Calculated properties

At the r2SCAN+rVV10 level, dilithium cyanamide (Li₂CN₂) (space group I4/mmm) shows a shear elastic modulus of 13.9 GPa and a Young's modulus of 38.4 GPa.
At the DFT (PBE) level, ScWC2 (space group P63/mmc) shows a shear elastic modulus of 75.6 GPa and a Young's modulus of 206 GPa.
At the DFT (r2SCAN) level, Pt₈In₂As (platinum indium arsenide) (space group P4/mmm) shows a shear elastic modulus of 67 GPa and a Young's modulus of 183 GPa.
At the DFT (PBE) level, HfNiAl (space group P-62m) shows a shear elastic modulus of 74.8 GPa and a Young's modulus of 192 GPa.
According to DFT (r2SCAN), intermetallic Zr₆FeSn₂ (space group P6̄2m) (no spin) has a shear elastic modulus of 55.4 GPa and a Young's modulus of 143 GPa.
According to DFT (r2SCAN), MgHf₂Ge₂ (magnesium hafnium germanide) (space group P4/mbm) (no spin) has a shear elastic modulus of 61 GPa and a Young's modulus of 154 GPa.
At the DFT (r2SCAN) level, intermetallic CaAu₂Al₂ (space group P4/nmm) shows a shear elastic modulus of 29 GPa and a Young's modulus of 78 GPa.
At the DFT (r2SCAN) level, KLi₂GdAs₂ (potassium lithium gadolinium arsenide) (space group P3̄m1) shows a shear elastic modulus of 28.9 GPa and a Young's modulus of 68 GPa.